Computed values

With r2SCAN, we obtain for SrNi4B in P6/mmm a ΔE_f of -0.17 eV/atom. With r2SCAN, we obtain for Al3Ge2Sc2 in C2/m a ΔE_f of -0.52 eV/atom. With r2SCAN, we obtain for MgPt3Zn2 in P4/mmm a ΔE_f of -0.73 eV/atom. With r2SCAN, we obtain for AgCl6ScZn in P-31c a ΔE_f of -1.67 eV/atom. With r²SCAN+U, we obtain for double perovskite Ca2FeO6W a ΔE_f of -2.68 eV/atom. Calculations on rock-salt HoTe with r²SCAN+rVV10 yield a ΔE_f of -1.50 eV/atom. With r²SCAN+rVV10, we obtain for Cl8InNaPu2 in P2/m a ΔE_f of -2.12 eV/atom. Calculations on La5Pt2Rh2 in Cmce with r2SCAN yield a ΔE_f of -0.92 eV/atom. With r²SCAN+rVV10, we obtain for ikaite (CaCO3·6H2O) a ΔE_f of -1.38 eV/atom. With r²SCAN+rVV10, we obtain for TiCl4·5H2O in C2/c a ΔE_f of -1.32 eV/atom. With r2SCAN, we obtain for Cu4PdZn in C2/m a ΔE_f of -0.14 eV/atom. Calculations on NbSeSCl2 in P-1 with r²SCAN+rVV10 yield a ΔE_f of -1.22 eV/atom.